DFT-r2SCAN run on Gd3YO6 in Ia-3, No. 206 finished: lowest optical vibration at Γ = 95 cm⁻¹
r²SCAN+rVV10 run on La3InTe6 in Cmc2_1, No. 36 finished: lowest optical vibration at Γ = 40 cm⁻¹, highest vibration at Γ, with the longitudinal shift = 188 cm⁻¹, largest principal static permittivity = 15.0
r²SCANh run on Cu2BeGeTe4 in I-4, No. 82 finished: lowest optical vibration at Γ = 65 cm⁻¹, highest vibration at Γ, without the longitudinal shift = 442 cm⁻¹
r²SCAN+rVV10 run on chalcopyrite Ga0.5Al0.5As in I-42d, No. 122 finished: lowest optical vibration at Γ = 89 cm⁻¹, highest vibration at Γ, with the longitudinal shift = 381 cm⁻¹
r²SCAN+rVV10 run on ScInTe3 in R3m, No. 160 finished: lowest optical vibration at Γ = 28 cm⁻¹, highest vibration at Γ, with the longitudinal shift = 248 cm⁻¹, mean frequency of the polar vibrations = 80 cm⁻¹
r²SCAN+U run on NaFe2Mo3O12 in P-1, No. 2 finished: lowest optical vibration at Γ = 42 cm⁻¹
DFT-r2SCAN run on LiYB12 in Fm-3m, No. 225 finished: lowest optical vibration at Γ = -124 cm⁻¹, highest vibration at Γ, without the longitudinal shift = 1316 cm⁻¹
DFT-r2SCAN run on EuLu2O4 in Pnma, No. 62 finished: lowest optical vibration at Γ = 55 cm⁻¹
r²SCAN+U run on Rb2NaMnF6 in I4/mmm, No. 139 finished: lowest optical vibration at Γ = 80 cm⁻¹
r²SCAN+rVV10 run on Cu2SiTe3 in Cc finished: lowest optical vibration at Γ = 44 cm⁻¹, highest vibration at Γ, with the longitudinal shift = 366 cm⁻¹
DFT-PBEsol run on Sc2Ti2O7 in C2/m, No. 12 finished: lowest optical vibration at Γ = 96 cm⁻¹, highest vibration at Γ, without the longitudinal shift = 870 cm⁻¹
r²SCAN+D4 run on Cd3O(OH)4 in P-3m1, No. 164 finished: lowest optical vibration at Γ = 28 cm⁻¹, highest vibration at Γ, with the longitudinal shift = 3814 cm⁻¹, static permittivity across the layers = 5.36
DFT-r2SCAN run on Ti3SiN2 in P63/mmc finished: lowest optical vibration at Γ = 93 cm⁻¹, highest vibration at Γ, without the longitudinal shift = 593 cm⁻¹
r²SCAN+rVV10 run on ordered Mg0.6Hg0.4Se in I-4m2, No. 119 finished: lowest optical vibration at Γ = 13 cm⁻¹, highest vibration at Γ, with the longitudinal shift = 329 cm⁻¹
r²SCAN+U run on Ba2AlV2F11 in P3_2, No. 145 finished: lowest optical vibration at Γ = 44 cm⁻¹
r²SCAN+rVV10 run on Cu2BeSiTe4 in I-42m, No. 121 finished: lowest optical vibration at Γ = 67 cm⁻¹, highest vibration at Γ, with the longitudinal shift = 475 cm⁻¹, polar coupling factor 1/ε∞ − 1/ε0 = 0.00964
DFT-r2SCAN run on Rb3PtO4 in I4/mmm, No. 139 finished: lowest optical vibration at Γ = 56 cm⁻¹
r²SCAN+U run on MnGaGeO5 in Pnnm, No. 58 finished: lowest optical vibration at Γ = 81 cm⁻¹
r²SCAN+rVV10 run on SrZrSi2O7 in P2_1/c, No. 14 finished: lowest optical vibration at Γ = 71 cm⁻¹, highest vibration at Γ, with the longitudinal shift = 1125 cm⁻¹
r²SCAN+rVV10 run on KHgI3 in Pna2_1, No. 33 finished: lowest optical vibration at Γ = 5 cm⁻¹, highest vibration at Γ, with the longitudinal shift = 154 cm⁻¹
r²SCAN+rVV10 run on SiS2 in P2_1/c, No. 14 finished: lowest optical vibration at Γ = 83 cm⁻¹, highest vibration at Γ, with the longitudinal shift = 623 cm⁻¹, static permittivity across the layers = 4.11
r²SCAN+U run on BaNi2(AsO4)2 in R-3 finished: lowest optical vibration at Γ = 77 cm⁻¹
r²SCAN+U run on Li5Fe3As2O10 in P1, No. 1 finished: lowest optical vibration at Γ = 102 cm⁻¹
DFT-r2SCAN run on NiV2Te2O10 in P-1, No. 2 finished: lowest optical vibration at Γ = 100 cm⁻¹